Q: What does HSE06 on r2SCAN geometries give for InP (F-43m) with Ge on 3.7% of the In sites (7.3×10²⁰ cm⁻³) (periodic array of neutral dopants, at the undoped r2SCAN+rVV10 lattice, no spin-orbit coupling) (remark: not checked against measurements)?
A: The ΔEC on doping, lowest sublevel of the split edge is -0.454 eV, the spectral weight of the lowest level of the split conduction band edge is 53 %, the doping-induced energy shift of the second level from the bottom of the split CB edge manifold is 0.277 eV and the unfolded spectral weight of the second-lowest component of the split conduction band minimum is 45 %.

Q: What does TASK on r2SCAN geometries give for SnO2 (P42/mnm) with Bi on 4.17% of the Sn sites (1.1×10²¹ cm⁻³) (periodic array of neutral dopants, at the undoped r2SCAN lattice, no spin-orbit coupling) (remark: not checked against measurements; its carriers are neither clearly free nor bound; the conduction band edge is ill-defined)?
A: The shift upon doping of the lowest component of the split minority-spin CBM is -0.857 eV, the spectral weight of the lowest level of the split conduction band edge (minority spin) is 54 %, the minority-spin CB edge shift (doped − undoped), second-lowest split level is 0.758 eV and the minority-spin spectral weight of the second-lowest level of the split conduction band edge is 44 %.

Q: What does r2SCAN on r2SCAN+rVV10 geometries give for Cl-substituted 2H-WS₂ (P63/mmc, 6.25% of the S sublattice, 2.3×10²¹ dopants/cm³) (layered bulk, neutral dopants in a periodic supercell, undoped r2SCAN+rVV10 lattice parameters, without SOC) (remark: not checked against measurements)?
A: The ΔEC on doping, lowest sublevel of the split edge is -0.426 eV, the spectral weight of the lowest level of the split conduction band edge is 22 %, the doping-induced energy shift of the second level from the bottom of the split CB edge manifold is -0.199 eV, the unfolded spectral weight of the second-lowest component of the split conduction band minimum is 30 %, the energy change from undoped to doped crystal for the third-lowest sublevel of the conduction band minimum is -0.081 eV and the spectral weight of the third-lowest level into which the conduction band edge splits is 30 %.

Q: What does TASK on r2SCAN geometries give for carbon-doped germanium (Fd-3m) with a substitutional dopant concentration of 2.0×10²⁰ cm⁻³ (0.463 at.%) (regularly spaced neutral dopants, constrained to the pristine r2SCAN cell, no SO coupling, CBM assigned to the L point) (remark: not checked against measurements)?
A: The ΔEC on doping, lowest sublevel of the split edge is -0.143 eV, the spectral weight of the lowest level of the split conduction band edge is 21 %, the doping-induced energy shift of the second level from the bottom of the split CB edge manifold is -0.011 eV and the unfolded spectral weight of the second-lowest component of the split conduction band minimum is 74 %.

Task: estimate the HSE06 on r2SCAN geometries result for InP (F-43m) with S on 3.7% of the P sites (7.3×10²⁰ cm⁻³) (periodic array of neutral dopants, at the undoped r2SCAN+rVV10 lattice, no spin-orbit coupling) (remark: not checked against measurements).
Answer: ΔEC on doping, lowest sublevel of the split edge -0.193 eV, spectral weight of the lowest level of the split conduction band edge 91 %, doping-induced energy shift of the second level from the bottom of the split CB edge manifold 0.558 eV and unfolded spectral weight of the second-lowest component of the split conduction band minimum 8 %

Q: What does TASK on r2SCAN geometries give for c-Ge (Fd-3m) containing 1.4×10²¹ In atoms per cm³ on lattice sites (3.12 at.%) (regularly spaced neutral dopants, constrained to the pristine r2SCAN cell, no SO coupling, CBM assigned to the L point) (remark: not checked against measurements)?
A: The ΔEC on doping, lowest sublevel of the split edge is 0.051 eV, the spectral weight of the lowest level of the split conduction band edge is 72 %, the doping-induced energy shift of the second level from the bottom of the split CB edge manifold is 0.404 eV and the unfolded spectral weight of the second-lowest component of the split conduction band minimum is 18 %.

Q: What does HSE06 on r2SCAN geometries give for 3C-SiC:N (F-43m, [N] = 3.0×10²¹ cm⁻³, 6.25% of Si sites) (periodic impurity array (q = 0), undoped r2SCAN latt. params., site sym. 3m, w/o SOC) (remark: not checked against measurements)?
A: The shift upon doping of the lowest component of the split minority-spin CBM is 0.066 eV, the spectral weight of the lowest level of the split conduction band edge (minority spin) is 22 %, the minority-spin CB edge shift (doped − undoped), second-lowest split level is 0.315 eV and the minority-spin spectral weight of the second-lowest level of the split conduction band edge is 64 %.

Q: What does TASK on r2SCAN geometries give for carbon-doped GaAs (F-43m) with a dopant concentration of 3.4×10²⁰ atoms/cm³ (1.56% of the arsenic replaced) (neutral dopants on a regular lattice, r2SCAN cell of the dopant-free crystal, SOC off) (remark: not checked against measurements)?
A: The ΔEC on doping, lowest sublevel of the split edge is -0.092 eV, the spectral weight of the lowest level of the split conduction band edge is 87 %, the doping-induced energy shift of the second level from the bottom of the split CB edge manifold is 0.281 eV and the unfolded spectral weight of the second-lowest component of the split conduction band minimum is 10 %.

Task: estimate the DFT (r2SCAN) result for thallium-doped germanium (Fd-3m) with a substitutional dopant concentration of 3.4×10²⁰ cm⁻³ (0.781 at.%) (regularly spaced neutral dopants, constrained to the pristine r2SCAN cell, no SO coupling, CBM assigned to the L point) (remark: not checked against measurements).
Answer: ΔEC on doping, lowest sublevel of the split edge 0.015 eV, spectral weight of the lowest level of the split conduction band edge 74 %, doping-induced energy shift of the second level from the bottom of the split CB edge manifold 0.070 eV and unfolded spectral weight of the second-lowest component of the split conduction band minimum 20 %

Task: estimate the DFT (r2SCAN) result for F-43m GaAs with [N_As] = 1.4×10²¹ cm⁻³ (6.25% of As sites) (neutral dopants on a regular lattice, r2SCAN cell of the dopant-free crystal, SOC off) (remark: not checked against measurements).
Answer: ΔEC on doping, lowest sublevel of the split edge -0.742 eV, spectral weight of the lowest level of the split conduction band edge 73 %, doping-induced energy shift of the second level from the bottom of the split CB edge manifold 1.000 eV, unfolded spectral weight of the second-lowest component of the split conduction band minimum 11 %, energy change from undoped to doped crystal for the third-lowest sublevel of the conduction band minimum 1.532 eV and spectral weight of the third-lowest level into which the conduction band edge splits 12 %

Q: What does TASK on r2SCAN geometries give for 4H-SiC (P63mc) with Bi on 2.08% of the C sites (1.0×10²¹ cm⁻³) (periodic array of neutral dopants, site beside 4 Si (hexagonal), at the undoped r2SCAN lattice, site symmetry 3m, no spin-orbit coupling) (remark: not checked against measurements; another form is close in energy, and other methods may prefer it; its carriers are neither clearly free nor bound; the conduction band edge is ill-defined)?
A: The ΔEC on doping, lowest sublevel of the split edge is -0.666 eV, the spectral weight of the lowest level of the split conduction band edge is 20 %, the doping-induced energy shift of the second level from the bottom of the split CB edge manifold is -0.128 eV, the unfolded spectral weight of the second-lowest component of the split conduction band minimum is 10 %, the energy change from undoped to doped crystal for the third-lowest sublevel of the conduction band minimum is 0.044 eV and the spectral weight of the third-lowest level into which the conduction band edge splits is 64 %.

Task: estimate the LAK on r2SCAN+rVV10 geometries result for 2H-MoSe2 (P63/mmc) with Re on 3.12% of the Mo sites (5.0×10²⁰ cm⁻³) (bulk layered crystal, periodic array of neutral dopants, at the undoped r2SCAN+rVV10 lattice, no spin-orbit coupling) (remark: not checked against measurements; the conduction band edge is ill-defined).
Answer: doping-induced shift of the lowest sublevel of the split conduction band edge (majority spin) -0.108 eV, spectral weight of the lowest sublevel of the split conduction band edge (majority spin) 21 %, change in energy on doping of the second-lowest component of the split majority-spin conduction band edge -0.044 eV, spectral weight of the second-lowest level into which the conduction band edge splits (majority spin) 64 %, shift on doping of the third-lowest level into which the conduction band edge splits (majority spin) 0.025 eV and spectral weight of the third-lowest level into which the conduction band edge splits (majority spin) 12 %

Q: What does TASK on r2SCAN geometries give for As-doped 4H-SiC (P6₃mc, 3.0×10²¹ cm⁻³, 6.25% of C sites substituted) (neutral dopant in a periodic supercell, hexagonal site with 4 Si neighbors, undoped r2SCAN lattice parameters, 3m site symmetry, without SOC) (remark: not checked against measurements; another form is close in energy, and other methods may prefer it; its carriers are neither clearly free nor bound; the conduction band edge is ill-defined)?
A: The ΔEC on doping, lowest sublevel of the split edge is -1.768 eV, the spectral weight of the lowest level of the split conduction band edge is 14 %, the doping-induced energy shift of the second level from the bottom of the split CB edge manifold is -0.200 eV, the unfolded spectral weight of the second-lowest component of the split conduction band minimum is 14 %, the energy change from undoped to doped crystal for the third-lowest sublevel of the conduction band minimum is 0.058 eV and the spectral weight of the third-lowest level into which the conduction band edge splits is 51 %.

Task: estimate the LAK on r2SCAN geometries result for GaAs (F-43m) with Se on 3.7% of the As sites (8.1×10²⁰ cm⁻³) (periodic array of neutral dopants, at the undoped r2SCAN lattice, no spin-orbit coupling) (remark: not checked against measurements).
Answer: ΔEC on doping, lowest sublevel of the split edge -0.167 eV, spectral weight of the lowest level of the split conduction band edge 80 %, doping-induced energy shift of the second level from the bottom of the split CB edge manifold 0.213 eV and unfolded spectral weight of the second-lowest component of the split conduction band minimum 19 %

Task: estimate the TASK on r2SCAN geometries result for Al-doped 4H-SiC (P6₃mc, 1.0×10²¹ cm⁻³, 2.08% of C sites substituted) (neutral dopant in a periodic supercell, hexagonal site with 4 Si neighbors, undoped r2SCAN lattice parameters, 3m site symmetry, without SOC) (remark: not checked against measurements; another form is close in energy, and other methods may prefer it).
Answer: shift upon doping of the lowest component of the split minority-spin CBM -0.134 eV, spectral weight of the lowest level of the split conduction band edge (minority spin) 29 %, minority-spin CB edge shift (doped − undoped), second-lowest split level 0.045 eV and minority-spin spectral weight of the second-lowest level of the split conduction band edge 65 %

Q: What does HSE06 on r2SCAN geometries give for Ge (Fd-3m) with Sb on 3.12% of the Ge sites (1.4×10²¹ cm⁻³) (periodic array of neutral dopants, at the undoped r2SCAN lattice, no spin-orbit coupling, conduction band edge taken at L) (remark: not checked against measurements)?
A: The ΔEC on doping, lowest sublevel of the split edge is -0.128 eV, the spectral weight of the lowest level of the split conduction band edge is 25 %, the doping-induced energy shift of the second level from the bottom of the split CB edge manifold is -0.064 eV and the unfolded spectral weight of the second-lowest component of the split conduction band minimum is 75 %.

Task: estimate the DFT (r2SCAN) result for 4H-SiC (P63mc) with Sb on 2.78% of the C sites (1.3×10²¹ cm⁻³) (periodic array of neutral dopants, site beside 4 Si (hexagonal), at the undoped r2SCAN lattice, site symmetry 3m, no spin-orbit coupling) (remark: not checked against measurements; another form is close in energy, and other methods may prefer it).
Answer: ΔEC on doping, lowest sublevel of the split edge -0.225 eV, spectral weight of the lowest level of the split conduction band edge 75 %, doping-induced energy shift of the second level from the bottom of the split CB edge manifold 0.009 eV and unfolded spectral weight of the second-lowest component of the split conduction band minimum 17 %